First-principles data

| Crystal | Space group | Theory | Total magnetic moment per atom [μB per atom] |
|---|---|---|---|
| Pt5Ag3Ga2 | P-6m2 | revTPSS | 0.0 |
| CsZr12Si12Te8Se4I | Cmmm | r2SCAN+rVV10 | 0.0 |
| KCaAs | P4/nmm | r2SCAN meta-GGA | 0.0 |
| BaAuC4 | P6/mmm | r2SCAN+rVV10 | 0.0 |
| Zr6Pd16In7 | Fm-3m | r2SCAN meta-GGA | 0.0 |
| ZnAl31As31Po | R3m | DFT (PBEsol) | 0.0 |
| Ba16Y7PdMo8O48 | I4/mmm | r2SCAN+U | 0.1 |
| Ga2Cr7Te16 | R-3m | r2SCAN+rVV10 | 0.0 |
| ordered RuGe0.5Si0.5 | Fm-3m | r2SCAN meta-GGA | 0.0 |
| MoAs | P-6m2 | r2SCAN meta-GGA | 0.0 |
| Mg2GeSe3 | P-3m1 | r2SCAN meta-GGA | 0.0 |
| FeTiTaO6 | Ima2 | r2SCAN+U | 0.0 |